HfZrSi2 in Pmc21, (010) surface, 5.3 Å film by SevenNet-0 (machine-learned potential) → γ_surf 2.07 J/m^2
Sn3GeSi8 in Cm, V_{Si} (q = 0) (site 1 of 8), periodic cell with 36 atoms by PBE → theoretical energy of the lowest unoccupied state relative to the highest occupied state 0.000 eV
MgCdS2 (11-20) in P3m1, film thickness 10.2 Å by r2SCAN → mean nearest-neighbor separation 2.435 Å, slab thickness between the outermost nuclei 8.596 Å, smallest interatomic separation 2.367 Å
β-TaNO in P21/c, P_{O}, 1 in every 8 substituted by r2SCAN → theoretical largest energy gap near the Fermi level 0.726 eV, theoretical energy of the lowest unoccupied state relative to the highest occupied state 0.726 eV; vs lab value: undoped TaNO (P21/c): band gap = 2.5 eV
Mg4In8SbAs3 in Cm by PET-OMat-S (machine-learned potential) → volume per atom 26.1 Å^3/atom
CdI2-type NiO2 by vdW-DF → volume per atom 10.6 Å^3/atom
LuOF (0001) in R-3m, film thickness 6.2 Å by HSE06@PBE → electron affinity 1.78 eV
zinc-blende GaP in F-43m, (110) surface, 11.7 Å film by PBE → electron affinity 4.14 eV; vs lab value: electron affinity = 3.45 eV (single crystal, (110) face, cleaved surface, approximate preliminary value, photoemission)
ε-CoSi, Al_{Si}, 6.25% Al doping by PBEsol (remark: doubtful) → net magnetic moment of the simulation cell (spin only) 0.244 Bohr magnetons, maximum atom-resolved spin moment 0.021 Bohr magnetons
calcite-type FeBO3 in R-3c by r2SCAN (remark: not the ground state) → spin polarization near the Fermi level -20.21 %, maximum atom-resolved spin moment 4.212 Bohr magnetons; vs lab value: ordered moment = 4.7 μB (for Fe, 77 K)
tetragonal MoSi2 by vdW-DF-C09 → E_f -0.54 eV per atom; vs lab value: formation enthalpy = -31.48 kcal/mol (298 K)
HfTaSi in Pnma, (010) surface, 7.2 Å film by PBEsol → γ_surf 2.81 J/m^2